When Zn substituting for Ga (5-fold site) in YPtGa3 (I-4m2) (1 in 15) is calculated with r2SCAN, the substitution energy is 0.37 eV.
When Si-site Bi in willemite-II Si3N4 (1 in 12) is calculated with PBE (remark: doubtful: it includes the strain energy of another functional's geometry), the substitution energy is 6.75 eV.
We ran PBE on Mn-site Co in MnB2 (P6/mmm, No. 191) (1 in 8) (remark: doubtful: it includes the strain energy of another functional's geometry) and found that its substitution energy is 1.45 eV.
When Si-site Ga (next to 1 Ge and 3 Si) in GeSi3 (P3m1, No. 156) (1 in 27) is calculated with PET-OMAD-S (machine-learned potential), the substitution energy is 0.24 eV.
When As-site Te (site 3 of 3) in Al6PAs3Sb2 (P1, No. 1) (1 in 9) is calculated with SevenNet-l3i5 (machine-learned potential), the substitution energy is 0.28 eV.
When Mo-site Sc (site 2 of 2) in Mo3VS8 (Imm2, No. 44) (1 in 6) is calculated with SevenNet-0 (machine-learned potential) (remark: doubtful: it includes the strain energy of another functional's geometry), the substitution energy is -0.33 eV.
We ran LDA on N-site O in CaN2 (I4/mmm, No. 139) (1 in 16) (remark: doubtful: it includes the strain energy of another functional's geometry) and found that its substitution energy is -1.44 eV.
We ran LDA on P-site S (site 2 of 2) in B5P3As2 (Imm2, No. 44) (1 in 9) (remark: doubtful: it includes the strain energy of another functional's geometry) and found that its substitution energy is 1.57 eV.
When Zr-site In in Hf3ZrO8 (P-42m, No. 111) (1 in 4) is calculated with PET-OMat-S+D3(BJ) (machine-learned potential), the substitution energy is 6.71 eV.
When Ru-site Ag in B2 RuAl (Pm-3m, No. 221) (1 in 16) is calculated with PET-OMat-S (machine-learned potential), the substitution energy is 0.36 eV.
We ran SevenNet-l3i5 (machine-learned potential) on Al-site Sn in LiAlS2 (P3m1, No. 156) (1 in 9) and found that its substitution energy is 1.71 eV.
We ran PBE on Mn-site Co in B2 PdMn (1 in 16) and found that its substitution energy is 0.95 eV.
When Al substituting for Fe in FeNiAs4 (R-3m) (1 in 4) is calculated with PET-OMat-S (machine-learned potential), the substitution energy is 0.37 eV.
We ran LDA on Se-site Cl in ZrSSe (P3m1, No. 156) (1 in 9) (remark: doubtful: it includes the strain energy of another functional's geometry) and found that its substitution energy is -1.10 eV.
When Ru-site Cu (next to 6 Pt and 6 Ru) in Ru2Pt (R32, No. 155) (1 in 16) is calculated with PBEsol, the substitution energy is 0.46 eV.
When Ga-site Ge in InGaAl2N4 (Pm, No. 6) (1 in 4) is calculated with SevenNet-l3i5+D3(BJ) (machine-learned potential), the substitution energy is 0.78 eV.
We ran PBEsol on Zr-site Sb in vacancy-ordered double perovskite Cs2ZrI6 (1 in 4) and found that its substitution energy is 3.73 eV.
When N-site Cl (next to 2 Nb and 4 Ta) in Ta2NbN3 (Amm2, No. 38) (1 in 15) is calculated with PBEsol, the substitution energy is 5.27 eV.
When Li-site Na in LiBiCl6 (R-3, No. 148) (1 in 4) is calculated with WC (remark: doubtful: it includes the strain energy of another functional's geometry), the substitution energy is -0.04 eV.
When Te-site Bi in WHfSe2Te2 (P-6m2, No. 187) (1 in 8) is calculated with r2SCAN+D3(BJ) (remark: doubtful: the cell's symmetry or starting geometry may have kept it from a lower structure), the substitution energy is 1.02 eV.
We ran PBEsol on Cr substituting for Mo in W3Mo2 (I4/mmm) (1 in 10) and found that its substitution energy is 0.35 eV.
We ran PBE on Se-site Cl in MoNbS2Se2 (P-6m2, No. 187) (1 in 8) (remark: doubtful: it includes the strain energy of another functional's geometry) and found that its substitution energy is -1.10 eV.
We ran r2SCAN+rVV10 on Sb substituting for Sn in Sn3SiGe4 (P-43m) (1 in 12) (remark: doubtful: it includes the strain energy of another functional's geometry) and found that its substitution energy is 0.81 eV.
When Se-site Cl in AgSbSeTe (P3m1, No. 156) (under -2% of biaxial strain in the (0001) plane, 1 in 9) is calculated with PBE (remark: doubtful), the substitution energy is -0.32 eV.